W3MoS6Se2 (P3m1), +1.5% uniaxial strain along [11-20] by MACE-MPA-0+D3(BJ) (machine-learned potential) → mean atomic volume 18.7 Å³/atom
Ag6GeMoS8 (Pm) by HSE06@PBE → theoretical bandgap 1.47 eV
ordered ZnSe0.4Te0.6 (I-4m2) by PBE → B0 48 GPa
CoGe2Ni3Si2 (Pm) by PBEsol → cell parameter a 5.238 angstrom, b-axis length 3.299 angstrom, c-axis lattice parameter 5.717 angstrom, volumetric mass density 7.336 g/cc, avg. NN distance rNN 2.282 angstrom, angle β between the conventional lattice vectors a and c 90.03 degrees
Hf2S6Zr (P-3m1) by HSE06@PBE → theoretical direct band gap 2.600 eV
AlO3Y (R-3c), initialized in the R3c phase by GW (G0W0 from PBEsol) → theoretical direct band gap 7.300 eV
ordered MgS0.25Se0.75 (Cm), Cm configuration, 46% heteroatomic pairs by MACE-MPA-0 (machine-learned potential) → mean atomic volume 26.2 Å³/atom
CoFe (R-3m) by WC → total magnetic moment per atom 1.87 μ_B/atom [expt.: CoFe (Pm-3m): saturation moment per atom = 2.4 μB (nearly complete atomic order)]
AgIO4 (I-42m), (001) plane strained biaxially by +2% by PBE+D3(BJ) → lowest zone-center optical phonon frequency (negative if imaginary) 78.11 cm⁻¹
CaSrZr2O6 (P4/mmm) by PBEsol → formation energy -3.30 eV/atom
ordered In0.75Ga0.25Se (P3m1) by PBE+D3(BJ) → direction-averaged hole mass mh (harmonic mean) 0.122 m_e, shear modulus (VRH average) 14.93 GPa, E_Hill 37.90 GPa, single-crystal elastic constant C11 67.41 GPa, single-crystal elastic constant C12 21.12 GPa
B2O7SrTi2 (R32), uniaxial strain ε = +3% along [11-20] by PBE → total magnetic moment per atom 0.17 μ_B/atom
GeIn2O7Si (Pm) by PBE (remark: doubtful) → direction-averaged hole mass mh (harmonic mean) 5.023 m_e
GeSiSn (Cm), (100) plane strained biaxially by -0.8% by GFN1-xTB (tight binding) (remark: without LO-TO splitting) → highest optical phonon frequency at Γ 383 cm⁻¹
In4Se3S (P3m1) by PBEsol+D3(BJ) (remark: doubtful: it includes the strain energy of another functional's geometry) → formation energy -0.46 eV/atom
zinc-blende FeN, at p = 6 GPa by PBEsol (remark: doubtful) → theoretical bandgap 0.00 eV
AlAsPSb (P3m1) by RPBE (remark: doubtful: it relaxed to a cell whose proportions differ from the given one's by over 8%; without LO-TO splitting) → highest optical phonon frequency at Γ 471 cm⁻¹
NaVO2S (P4/mmm) by r²SCAN (remark: doubtful) → density of states within about 0.2 eV of the Fermi energy 0.068 states/eV per atom
AuPdSn8 (C222), (001) plane strained biaxially by +1.5% by PBE → mean atomic volume 25.8 Å³/atom
HfNTi (Cmmm) by PBE → density of states within about 0.2 eV of the Fermi energy 0.462 states/eV per atom
CdSnHg2Se4 (Pmmm) by PBEsol → density of states within about 0.2 eV of the Fermi energy 0.220 states/eV per atom
MgO6Pb2Te (P4/mmm), P4/mmm configuration, 33% heteroatomic pairs by PBEsol (remark: doubtful: it includes the strain energy of another functional's geometry) → energy relative to the Fm-3m ordering 131.7 meV atom⁻¹
PtSe4Ta (P2/m) by rSCAN → density of states within about 0.2 eV of the Fermi energy 0.536 states/eV per atom
Ni2ZnZr3 (Fd-3m) by PBE → maximum site-projected spin moment 0.000 μB
Cl8NW2 (P-1), (001) plane strained biaxially by +2% by rev-vdW-DF2 → longest Cl–neighbour distance in the first coordination sphere 2.634 angstrom, εzz (z normal to the (001) plane) -0.527 %
AlIn5N6 (P-4m2), (001) in-plane biaxial strain of +2.25%, no out-of-plane cell relaxation by LDA (remark: doubtful: the gap is so narrow that the bands may be crossed or inverted) → theoretical bandgap 0.08 eV
ordered Mg0.75Zn0.25Se (Cmmm) by revPBE → CBM effective mass 0.25 m_e
CoFe3Ni2 (P4/mmm) by SevenNet-0 (machine-learned potential) → shear modulus (VRH average) 51.26 GPa, E_Hill 137.2 GPa, single-crystal elastic constant C11 238.4 GPa, single-crystal elastic constant C12 63.98 GPa, single-crystal elastic constant C13 119.7 GPa, single-crystal elastic constant C33 187.6 GPa
CoGe2Si6W3 (C2/m) by PBE → volumetric mass density 9.307 g/cc, avg. NN distance rNN 2.570 angstrom, cell parameter a 8.571 angstrom, b-axis length 3.283 angstrom, c-axis lattice parameter 12.38 angstrom, angle β between the conventional lattice vectors a and c 108.8 degrees
BaHf2O6Pb (P4/mmm) by PBE → mean atomic volume 14.6 Å³/atom
ordered Zr0.5Hf0.5Si0.5Ge0.5 (Pmm2) by PET-OMAD-S (machine-learned potential) (remark: without LO-TO splitting) → highest optical phonon frequency at Γ 341 cm⁻¹
HfN3NbZr (P-3m1), (0001) plane strained biaxially by +3% by LAK → density of states within about 0.4 eV of the Fermi energy 0.348 states/eV per atom